According to WC, trigonal SrCaNi3 (P3m1) (remark: doubtful: it includes the strain energy of another functional's geometry) has a heat of formation of -0.08 eV per atom.

According to OFR2, substitutional chromium on the vanadium site (site 4 of 4) in cubic V15Ru (Pm-3m) (1 in 30) (remark: doubtful: it includes the strain energy of another functional's geometry) has a ΔE_sub of 0.00 eV.

According to LDA, a neutral H interstitial in CaB2H8 (P42/m) (44-atom cell, from the pure elements) (remark: doubtful: it includes the strain energy of another functional's geometry) has a defect formation enthalpy ΔHf of 2.05 eV.

According to HSE06, the (110) facet of tetragonal BaYIn2 (P4/mmm) (11.0 Å film) has a workfunction of 3.08 eV.